cadmium chloride (R3̄m), free-standing 2D crystal, layer count 2 by rVV10 (remark: doubtful) → hole mass (harmonic mean over directions) 1.142 m_e